Calculated properties

1. Fe3Co4Rh (space group P4/mmm): r²SCAN modulus of rigidity 95.2 GPa, elastic modulus (E) 247 GPa, Poisson's ratio 0.30, volumetric mass density 8.94 g/cc, inverse volume compressibility 201 GPa, universal elastic anisotropy index 1.5
2. Ga4 La2 Mn1 Pt3 (space group P-4m2, no. 115): r²SCAN modulus of rigidity 30.3 GPa, elastic modulus (E) 83.3 GPa, Poisson's ratio 0.38, volumetric mass density 10.1 g/cc, inverse volume compressibility 113 GPa, universal elastic anisotropy index 0.61
3. Al6 Cu5 Ir1 (space group Immm, no. 71): r²SCAN modulus of rigidity 61.5 GPa, elastic modulus (E) 163 GPa, Poisson's ratio 0.32, volumetric mass density 7.15 g/cc, inverse volume compressibility 153 GPa, universal elastic anisotropy index 3.8
4. Ag1 Ba2 Zn1 (space group P4/mmm, no. 123): r²SCAN modulus of rigidity 13.4 GPa, elastic modulus (E) 33.8 GPa, Poisson's ratio 0.27, volumetric mass density 5.47 g/cc, inverse volume compressibility 24.1 GPa, universal elastic anisotropy index 0.04